## CrTiAs (P-62m)
PBEsol results
electronic DOS in a window of about ±0.2 eV centered on the Fermi energy: 0.591 states/eV per atom

## Nb3GeC (Cmcm)
PET-OMat-S (machine-learned potential) results
formation energy per atom: -0.6 eV/atom